First-principles data

## wurtzite InN (space group P63mc)
B3LYP results
calculated direct gap E$_{g}$,dir: 1.005 eV
experimental value: band gap = 0.7 eV (wurtzite, 298 K, approximate)

## Nb2CN (space group Pmm2)
r²SCAN results
density of states within about 0.2 eV of the Fermi energy: 0.525 states/eV per atom
mean magnitude of the group velocity on the Fermi surface: 3.783 10⁵ m/s